Calculated properties

| Compound | Symmetry | System | Method | Remark | Result |
|---|---|---|---|---|---|
| InBa | Cmcm, no. 63 | (0 0 1) surface, t_film = 8.2 Å | DFT-r2SCAN | - | density of electronic states g(E) within roughly 0.2 eV on either side of the Fermi level 0.625 states/eV per atom |
| Sc4SbTe3 | I4/mmm, no. 139 | - | DFT (LDA) | - | density of electronic states g(E) within roughly 0.2 eV on either side of the Fermi level 0.660 states/eV per atom |
| Cu2Ag3 | I4/mmm, no. 139 | - | HSE12s | - | density of electronic states g(E) within roughly 0.2 eV on either side of the Fermi level 0.225 states/eV per atom |
| PtAu5Cu6 | Immm | (001) surface, 11.8 Å film | DFT-r2SCAN | doubtful | density of electronic states g(E) within roughly 0.2 eV on either side of the Fermi level 0.277 states/eV per atom |
| Ga2Cu4ZrSc | P-6m2, no. 187 | (11-20) surface, t_film = 10.4 Å | DFT-r2SCAN | - | density of electronic states g(E) within roughly 0.2 eV on either side of the Fermi level 0.612 states/eV per atom |
| Sc5Co | C2/m | - | WC | - | density of electronic states g(E) within roughly 0.2 eV on either side of the Fermi level 1.341 states/eV per atom |
| SnGa2Au2 | P63/mmc, no. 194 | (0001) surface, t_film = 12.8 Å | OFR2 | doubtful | density of electronic states g(E) within roughly 0.2 eV on either side of the Fermi level 0.434 states/eV per atom |
| NiCaAsN | P4/nmm, no. 129 | (1 0 0) surface, t_film = 7.3 Å | DFT-HSE06 | - | density of electronic states g(E) within roughly 0.2 eV on either side of the Fermi level 0.386 states/eV per atom |
| Sc2YS3 | P-3m1, no. 164 | (11-20) surface, t_film = 5.6 Å | HSE12s | - | density of electronic states g(E) within roughly 0.2 eV on either side of the Fermi level 0.454 states/eV per atom |
| Al5Rh6Mn | Cmmm, no. 65 | (0 1 0) surface, t_film = 6.3 Å | DFT-HSE06 | - | density of electronic states g(E) within roughly 0.2 eV on either side of the Fermi level 0.251 states/eV per atom; largest single-site spin moment (m_max) 4.170 Bohr magnetons |
| V2Nb4C3 | P31m, no. 157 | (10-10) surface, t_film = 9.1 Å | DFT-HSE06 | - | density of electronic states g(E) within roughly 0.2 eV on either side of the Fermi level 0.380 states/eV per atom |
| Pt3Co8 | C2/m, no. 12 | (1 0 0) surface, t_film = 11.7 Å | DFT-PBEsol | - | density of electronic states g(E) within roughly 0.2 eV on either side of the Fermi level 1.190 states/eV per atom; DOS spin polarization near EF -68.26 %; largest single-site spin moment (m_max) 2.030 Bohr magnetons |
| WTaN2 | Cmc21, no. 36 | - | HISS | - | density of electronic states g(E) within roughly 0.2 eV on either side of the Fermi level 0.378 states/eV per atom |
| W5Ta | C2/m, no. 12 | (1 1 0) surface, t_film = 6.0 Å | r²SCAN+SOC | - | density of electronic states g(E) within roughly 0.2 eV on either side of the Fermi level 0.737 states/eV per atom |
| Ga4NiTi5 | P4/mmm, no. 123 | (1 1 0) surface, t_film = 5.9 Å | DFT-r2SCAN | doubtful | density of electronic states g(E) within roughly 0.2 eV on either side of the Fermi level 1.028 states/eV per atom |
| LaPd4In2 | I4/mmm | (101) surface, 8.7 Å film | r²SCAN+SOC | - | density of electronic states g(E) within roughly 0.2 eV on either side of the Fermi level 0.442 states/eV per atom |